Relaxed structures from a DFT study of Ge on As's site at the As core of the 90° Shockley partial in GaAs (F-43m)

They can include metastable forms and reference structures, such as a clean host or a free molecule. Learned potentials proposed many of the starting structures, and made any amorphous part.

The defect in the dipole's cell (As287Ga288Ge, charge -2, net moment 1 μB), relaxed in r2SCAN:
576
Lattice="19.6274 -19.6999 0.0151 21.968 19.6999 -0.0305 0 0 16.0337" pbc="T T T"
As 20.435 -16.827 0.025
Ga 22.722 -15.998 0.019
As 15.676 -13.538 0.018
As 22.624 -13.54 0.012
Ga 17.995 -12.715 0.017
As 10.981 -10.25 0.024
As 17.967 -10.252 0.011
Ga 20.286 -9.436 0.007
As 20.322 -6.976 0.005
Ga 22.64 -6.152 -0.001
Ga 29.506 -6.194 0.01
Ga 8.596 -6.115 0.02
Ga 15.701 -6.139 0.002
As 29.583 -3.752 -0.002
As 36.221 -3.78 -0.007
As 8.504 -3.658 0.021
As 22.762 -3.693 -0.005
Ga 3.813 -2.868 0.025
Ga 18.187 -2.867 -0.001
As 18.529 -0.423 -0.001
As 35.437 2.809 0.013
As 21.143 2.872 -0.008
Ga 23.478 3.705 -0.012
Ga 37.742 3.697 0.001
Ga 16.643 3.755 -0.004
As 30.603 6.108 0.021
As 16.712 6.189 0
As 23.585 6.162 -0.006
Ga 19.005 6.997 -0.005
Ga 25.918 6.973 -0.002
Ga 32.941 6.957 0.002
As 19.022 9.442 0.001
As 25.949 9.436 -0.002
Ga 14.431 10.216 0.018
Ga 21.321 10.265 -0.005
Ga 28.275 10.262 0.008
As 21.281 12.718 -0.003
As 28.247 12.727 -0.004
Ga 16.683 13.484 -0.009
Ga 23.584 13.541 -0.006
As 23.479 15.995 -0.008
Ga 18.845 16.802 -0.011
As 3.472 -0.416 0.098
Ga 1.136 0.415 0.053
Ga 7.912 0.398 0.062
Ga 30.611 3.617 0.055
As 14.402 12.649 0.055
Ga 31.887 -2.954 0.174
Ga 13.888 0.621 0.269
Ge 32.422 -0.62 0.686
Ga 11.645 0.611 1.304
As 34.702 -0.602 1.779
Ga 12.178 -6.048 1.946
As 12.241 -3.566 1.854
As 28.764 -0.468 1.933
Ga 24.327 0.422 1.923
As 10.971 2.932 1.895
Ga 8.704 7.013 1.944
As 16.977 -16.824 2.025
Ga 19.278 -15.992 2.027
As 19.167 -13.537 2.019
As 26.046 -13.506 1.99
Ga 14.465 -12.75 2.022
Ga 21.471 -12.718 2.013
As 14.464 -10.263 2.013
As 21.437 -10.262 2.008
As 28.306 -10.258 1.985
Ga 30.616 -9.503 1.996
Ga 9.818 -9.388 2.032
Ga 16.797 -9.435 2.017
Ga 23.738 -9.434 2.005
As 30.608 -7.081 1.999
As 16.838 -6.965 2.02
As 23.767 -6.982 2.002
As 9.829 -6.895 2.02
Ga 19.174 -6.153 2.01
Ga 26.073 -6.172 1.992
As 5.029 -3.671 2.036
As 19.302 -3.692 2.014
As 26.166 -3.718 1.986
Ga 35.102 -3.003 2.017
Ga 21.64 -2.858 1.995
Ga 28.473 -2.924 1.982
Ga 14.683 -2.807 1.979
As 21.967 -0.41 1.98
Ga 17.499 0.413 2.029
Ga 39.268 0.417 1.998
As 4.241 2.87 2.008
As 17.718 2.871 2.001
As 24.641 2.87 1.98
Ga 34.137 3.556 2.011
Ga 20.022 3.701 2.001
Ga 27.022 3.66 1.986
Ga 6.493 3.753 1.965
Ga 13.214 3.823 1.967
As 27.093 6.135 1.995
As 34.1 6.068 1.998
As 13.272 6.24 1.998
As 20.129 6.157 2.001
Ga 29.442 6.946 2.032
Ga 15.576 6.99 2.005
Ga 22.44 6.986 2.001
As 15.581 9.422 2.019
As 22.473 9.444 2.002
As 29.463 9.435 2.012
Ga 17.869 10.251 2.007
Ga 24.789 10.27 2.002
As 17.826 12.695 2.008
As 24.763 12.73 2.001
Ga 20.112 13.528 2.001
Ga 27.08 13.569 2.006
As 20.001 15.978 1.996
Ga 22.28 16.815 1.992
As 21.964 19.272 2.002
Ga 32.894 -6.292 2.107
Ga 7.348 -2.792 2.07
As 15.21 -0.398 2.059
Ga 4.663 0.423 2.081
As 31.693 2.774 2.118
As 32.854 -3.877 2.196
As 7.044 -0.338 2.211
Ga 31.048 0.357 2.377
As 11.757 -0.36 3.634
Ga 11.192 -2.748 3.915
Ga 27.637 0.393 3.896
Ga 35.684 0.378 3.89
Ga 9.86 3.803 3.925
As 9.848 6.233 3.94
As 20.437 -16.828 4.029
Ga 22.727 -15.998 4.028
As 15.671 -13.55 4.021
As 22.616 -13.547 4.018
Ga 17.991 -12.725 4.02
Ga 24.907 -12.723 4.009
As 10.981 -10.262 4.029
As 17.967 -10.263 4.016
As 24.863 -10.277 4.007
Ga 27.159 -9.477 3.994
Ga 13.303 -9.389 4.009
Ga 20.285 -9.444 4.012
As 20.323 -6.986 4.009
As 27.155 -7.046 3.998
As 13.323 -6.898 3.986
Ga 29.466 -6.327 3.999
Ga 22.636 -6.156 4.003
Ga 15.679 -6.109 4.022
Ga 8.675 -6.001 4.032
As 29.454 -3.916 3.978
As 36.223 -3.761 4.043
As 22.754 -3.701 3.996
As 15.776 -3.642 4.03
As 8.702 -3.494 4.036
Ga 3.784 -2.877 4.027
Ga 25.07 -2.878 3.985
Ga 18.159 -2.849 4.015
As 3.447 -0.422 4.027
As 25.333 -0.425 3.969
As 38.083 -0.43 3.951
Ga 1.125 0.415 4.013
Ga 14.055 0.398 4.046
Ga 20.87 0.42 4.018
As 28.152 2.822 4.015
As 35.409 2.838 3.998
As 14.286 2.872 3.955
As 21.157 2.872 3.999
As 7.577 2.997 3.993
Ga 16.582 3.687 3.999
Ga 23.493 3.699 3.99
Ga 37.738 3.686 3.988
As 16.682 6.141 4.009
As 23.6 6.162 3.998
Ga 32.942 6.941 4.009
Ga 12.138 7.02 4
Ga 18.981 6.968 4.004
Ga 25.933 6.983 3.998
As 12.13 9.443 4.004
As 19.009 9.42 4.008
As 25.973 9.455 4.001
Ga 14.441 10.197 4.034
Ga 21.308 10.253 4.006
Ga 28.304 10.301 4.01
As 21.269 12.707 4.005
As 28.308 12.786 4.003
Ga 16.682 13.496 4.023
Ga 23.57 13.532 4.002
As 23.456 15.986 3.997
Ga 18.84 16.819 3.996
As 18.52 -0.406 4.073
Ga 30.576 3.621 4.107
As 30.593 6.109 4.066
As 14.421 12.619 4.071
Ga 31.673 -3.042 4.191
Ga 8.079 0.61 4.295
As 31.123 -0.637 4.675
Ga 10.315 0.603 5.331
As 28.846 -0.632 5.75
As 10.944 2.926 5.907
As 16.953 -16.83 6.029
Ga 19.262 -16.004 6.03
As 19.156 -13.545 6.028
As 26.044 -13.505 6.026
Ga 14.502 -12.711 6.026
Ga 21.463 -12.728 6.024
As 21.427 -10.271 6.019
As 28.307 -10.262 5.998
As 14.482 -10.239 6.01
Ga 30.609 -9.479 6.022
Ga 9.82 -9.395 6.034
Ga 16.812 -9.428 6.018
Ga 23.728 -9.447 6.009
As 30.598 -7.055 6.028
As 16.851 -6.966 6.011
As 23.749 -6.997 6.009
As 9.829 -6.902 6.033
Ga 19.184 -6.154 6.013
Ga 26.055 -6.206 6.003
Ga 12.175 -6.052 6.01
As 26.116 -3.761 5.998
As 5.002 -3.699 6.021
As 19.313 -3.698 6.007
As 12.229 -3.564 6.008
Ga 28.418 -3.035 5.967
Ga 21.65 -2.866 6.005
Ga 35.055 -2.917 6.028
Ga 7.307 -2.811 6.019
As 34.753 -0.459 5.965
As 21.979 -0.419 6.015
Ga 24.298 0.432 5.995
Ga 39.241 0.41 5.962
As 4.234 2.875 6.02
As 17.697 2.866 6.009
As 24.623 2.879 6.004
Ga 13.234 3.718 5.97
Ga 20.016 3.688 6.001
Ga 26.986 3.691 5.993
Ga 34.233 3.67 6.038
Ga 6.498 3.755 6.022
As 20.124 6.148 6.006
As 34.152 6.142 6.014
As 13.259 6.166 5.989
As 27.081 6.156 6.011
Ga 8.708 7.002 5.961
Ga 15.557 6.964 6.015
Ga 22.438 6.975 6.002
Ga 29.426 6.974 6.046
As 15.575 9.403 6.036
As 22.47 9.433 6.006
As 29.457 9.453 6.024
Ga 17.866 10.235 6.014
Ga 24.786 10.255 6.005
As 17.831 12.68 6.019
As 24.752 12.714 6.002
Ga 20.111 13.534 6.008
Ga 27.067 13.547 6
As 20.003 15.989 6.003
Ga 22.283 16.825 6.001
As 21.977 19.284 5.986
Ga 32.895 -6.278 6.076
As 32.846 -3.855 6.141
Ga 14.64 -2.779 6.057
As 6.756 -0.401 6.098
Ga 4.476 0.412 6.062
Ga 17.324 0.42 6.07
As 31.898 2.826 6.115
As 14.93 -0.329 6.197
Ga 32.463 0.419 6.394
As 10.203 -0.386 7.638
Ga 10.815 -2.774 7.915
As 25.498 -0.424 7.932
Ga 27.9 0.403 7.882
Ga 9.874 3.774 7.926
As 20.429 -16.829 8.036
Ga 22.718 -16.001 8.033
As 15.675 -13.54 8.035
As 22.62 -13.544 8.028
Ga 17.994 -12.717 8.035
Ga 24.901 -12.685 8.018
As 10.981 -10.258 8.042
As 17.966 -10.254 8.028
As 24.871 -10.244 8.015
Ga 13.313 -9.419 8.019
Ga 20.285 -9.437 8.024
Ga 27.174 -9.447 8.002
As 20.32 -6.978 8.022
As 27.184 -7.007 8.01
As 13.353 -6.944 7.993
Ga 22.638 -6.154 8.017
Ga 29.486 -6.222 8.027
Ga 8.596 -6.115 8.037
Ga 15.701 -6.14 8.019
As 29.519 -3.784 8.011
As 36.205 -3.761 8.023
As 8.505 -3.658 8.038
As 15.829 -3.683 8.012
As 22.76 -3.694 8.014
Ga 3.811 -2.866 8.038
Ga 18.189 -2.868 8.016
Ga 25.082 -2.866 8.003
As 18.531 -0.424 8.016
As 38.201 -0.433 7.993
Ga 35.866 0.347 7.993
Ga 1.117 0.412 8.048
Ga 20.852 0.421 8
As 28.191 2.848 7.974
As 35.437 2.812 8.029
As 7.631 2.88 8.002
As 21.143 2.87 8.01
As 14.362 3.002 8.006
Ga 23.478 3.704 8.006
Ga 37.742 3.695 8.017
Ga 16.644 3.753 8.014
As 30.603 6.1 8.041
As 9.842 6.207 7.96
As 16.713 6.186 8.019
As 23.585 6.16 8.012
Ga 32.944 6.946 8.023
Ga 12.14 6.987 7.989
Ga 19.006 6.996 8.012
Ga 25.917 6.972 8.016
As 12.134 9.416 7.998
As 19.024 9.441 8.018
As 25.949 9.435 8.015
Ga 14.429 10.221 8.036
Ga 21.321 10.267 8.011
Ga 28.274 10.264 8.027
As 21.281 12.719 8.01
As 28.247 12.728 8.014
Ga 16.674 13.499 8.014
Ga 23.583 13.543 8.008
As 23.477 15.997 8.002
Ga 18.834 16.808 8.006
As 3.459 -0.415 8.103
Ga 7.913 0.399 8.077
Ga 30.603 3.606 8.083
As 14.397 12.656 8.075
Ga 31.807 -3.004 8.174
Ga 13.888 0.621 8.286
As 32.291 -0.655 8.575
Ga 11.645 0.612 9.321
As 12.241 -3.567 9.871
As 34.692 -0.521 9.935
Ga 24.33 0.421 9.947
As 10.971 2.933 9.912
As 16.977 -16.825 10.042
Ga 19.277 -15.994 10.042
As 19.168 -13.538 10.035
As 26.047 -13.506 10.006
Ga 14.467 -12.753 10.042
Ga 21.471 -12.719 10.03
As 14.465 -10.266 10.031
As 21.436 -10.263 10.026
As 28.308 -10.255 10.002
Ga 30.619 -9.496 10.014
Ga 9.819 -9.39 10.048
Ga 16.798 -9.436 10.035
Ga 23.737 -9.435 10.023
As 30.61 -7.073 10.017
As 16.838 -6.966 10.037
As 23.764 -6.984 10.02
As 9.829 -6.897 10.036
Ga 19.175 -6.153 10.029
Ga 26.07 -6.176 10.014
Ga 12.178 -6.05 9.962
As 5.027 -3.669 10.049
As 19.304 -3.692 10.032
As 26.158 -3.722 10.01
Ga 21.642 -2.859 10.016
Ga 28.465 -2.934 10.016
Ga 35.106 -2.921 10.042
Ga 14.683 -2.808 9.996
As 28.754 -0.478 9.963
As 21.97 -0.411 9.999
Ga 17.499 0.412 10.046
Ga 39.283 0.416 10.006
As 4.239 2.871 10.022
As 17.718 2.869 10.019
As 24.641 2.87 9.999
Ga 34.168 3.544 10.043
Ga 20.022 3.7 10.017
Ga 27.021 3.659 10.008
Ga 6.492 3.754 9.98
Ga 13.213 3.823 9.984
As 27.093 6.134 10.012
As 34.103 6.059 10.021
As 13.272 6.241 10.015
As 20.129 6.156 10.017
Ga 29.442 6.944 10.05
Ga 8.705 7.015 9.961
Ga 15.576 6.99 10.022
Ga 22.439 6.987 10.017
As 15.582 9.424 10.034
As 22.473 9.445 10.017
As 29.463 9.434 10.028
Ga 17.869 10.253 10.021
Ga 24.789 10.271 10.018
As 17.827 12.698 10.021
As 24.762 12.732 10.016
Ga 20.113 13.53 10.014
Ga 27.079 13.571 10.021
As 20.003 15.978 10.006
Ga 22.282 16.815 10.004
As 21.975 19.272 10.009
Ga 32.89 -6.254 10.117
Ga 7.347 -2.791 10.085
As 15.21 -0.398 10.076
Ga 4.657 0.423 10.089
As 31.715 2.747 10.128
As 32.857 -3.829 10.2
As 7.04 -0.337 10.223
Ga 31.033 0.35 10.385
As 11.756 -0.36 11.65
Ga 11.191 -2.749 11.931
Ga 27.645 0.393 11.929
Ga 35.832 0.389 11.925
Ga 9.859 3.804 11.942
As 20.437 -16.827 12.045
Ga 22.727 -15.998 12.044
As 15.682 -13.542 12.041
As 22.618 -13.546 12.035
Ga 17.999 -12.719 12.038
Ga 24.909 -12.721 12.025
As 10.982 -10.263 12.046
As 17.971 -10.258 12.034
As 24.866 -10.275 12.024
Ga 27.162 -9.473 12.011
Ga 13.303 -9.389 12.026
Ga 20.288 -9.441 12.03
As 20.325 -6.983 12.027
As 27.162 -7.041 12.017
As 13.322 -6.898 12.002
Ga 29.472 -6.319 12.019
Ga 22.638 -6.154 12.023
Ga 15.678 -6.109 12.039
Ga 8.674 -6.001 12.047
As 29.473 -3.907 12.004
As 36.235 -3.752 12.043
As 22.757 -3.699 12.018
As 15.776 -3.642 12.047
Ga 3.784 -2.877 12.041
Ga 25.074 -2.878 12.013
Ga 18.158 -2.849 12.033
As 3.454 -0.422 12.04
As 25.34 -0.425 11.992
As 38.193 -0.429 12.005
Ga 1.136 0.417 12.023
Ga 20.868 0.421 12.035
As 28.157 2.822 12.033
As 35.437 2.84 12.037
As 14.286 2.872 11.972
As 21.156 2.872 12.016
As 7.575 2.999 12.01
Ga 16.581 3.687 12.016
Ga 23.492 3.7 12.008
Ga 37.751 3.696 12.012
As 16.682 6.142 12.024
As 9.848 6.235 11.957
As 23.599 6.163 12.014
Ga 32.944 6.939 12.028
Ga 12.139 7.023 12.016
Ga 18.981 6.968 12.019
Ga 25.933 6.984 12.014
As 12.131 9.448 12.021
As 19.009 9.419 12.021
As 25.972 9.456 12.017
Ga 14.44 10.209 12.043
Ga 21.308 10.254 12.021
Ga 28.303 10.302 12.025
As 21.27 12.707 12.019
As 28.307 12.787 12.018
Ga 16.687 13.506 12.032
Ga 23.571 13.533 12.017
As 23.458 15.986 12.011
Ga 18.86 16.817 12.015
As 8.701 -3.493 12.052
As 18.519 -0.406 12.09
Ga 14.054 0.398 12.063
Ga 30.59 3.604 12.123
As 30.598 6.097 12.075
As 14.423 12.634 12.073
Ga 31.694 -3.026 12.22
Ga 8.075 0.61 12.31
As 31.208 -0.617 12.729
Ga 10.312 0.602 13.346
As 28.892 -0.62 13.765
As 34.813 -0.461 13.944
As 10.943 2.926 13.923
As 19.163 -13.54 14.046
As 26.045 -13.504 14.043
Ga 14.506 -12.705 14.042
Ga 21.469 -12.723 14.041
As 21.432 -10.266 14.036
As 28.31 -10.258 14.015
As 14.484 -10.234 14.027
Ga 30.611 -9.474 14.04
Ga 9.819 -9.393 14.049
Ga 16.814 -9.424 14.035
Ga 23.733 -9.441 14.026
As 16.852 -6.964 14.028
As 23.757 -6.992 14.027
As 30.607 -7.049 14.046
As 9.828 -6.9 14.048
Ga 19.185 -6.152 14.03
Ga 26.064 -6.197 14.023
Ga 12.174 -6.051 14.027
As 26.14 -3.752 14.02
As 5.001 -3.699 14.038
As 19.312 -3.697 14.024
As 12.228 -3.563 14.024
Ga 28.448 -3.02 13.997
Ga 21.648 -2.865 14.023
Ga 35.078 -2.918 14.031
Ga 7.306 -2.811 14.035
As 21.977 -0.418 14.031
Ga 24.295 0.435 14.011
Ga 39.323 0.42 13.997
As 4.234 2.876 14.038
As 17.696 2.866 14.025
As 24.624 2.881 14.019
Ga 13.233 3.718 13.985
Ga 20.015 3.689 14.018
Ga 26.988 3.692 14.01
Ga 6.497 3.756 14.039
As 20.124 6.149 14.023
As 13.259 6.166 14.004
As 27.082 6.157 14.025
As 34.156 6.151 14.034
Ga 8.709 7.005 13.978
Ga 15.556 6.967 14.029
Ga 22.438 6.976 14.018
As 15.574 9.408 14.046
As 22.47 9.434 14.023
As 29.458 9.451 14.036
Ga 17.867 10.233 14.026
Ga 24.786 10.256 14.021
As 17.836 12.676 14.026
As 24.752 12.715 14.019
Ga 20.117 13.529 14.026
Ga 27.066 13.547 14.017
As 20.014 15.981 14.021
Ga 22.294 16.822 14.021
As 22.032 19.284 14.018
As 16.966 -16.827 14.053
Ga 19.27 -15.998 14.051
Ga 32.906 -6.276 14.088
Ga 14.639 -2.779 14.073
As 6.755 -0.401 14.115
Ga 4.474 0.412 14.081
Ga 17.323 0.421 14.086
As 31.91 2.827 14.126
Ga 34.24 3.681 14.054
Ga 29.429 6.97 14.055
As 32.87 -3.859 14.161
As 14.929 -0.329 14.214
Ga 32.558 0.438 14.499
As 10.202 -0.386 15.655
Ga 10.814 -2.773 15.932
As 25.498 -0.421 15.944
Ga 27.902 0.408 15.891
Ga 35.926 0.354 15.939
Ga 9.873 3.773 15.943
Ga 24.905 -12.68 16.035
As 24.877 -10.237 16.032
Ga 13.313 -9.416 16.035
Ga 27.182 -9.436 16.019
As 27.202 -6.993 16.027
As 13.353 -6.941 16.01
As 15.828 -3.682 16.029
Ga 25.085 -2.863 16.016
As 38.243 -0.435 16.001
Ga 20.85 0.423 16.015
As 7.631 2.879 16.019
As 28.196 2.853 15.986
As 14.361 3.002 16.022
As 9.842 6.206 15.977
Ga 12.14 6.986 16.006
As 12.135 9.414 16.014
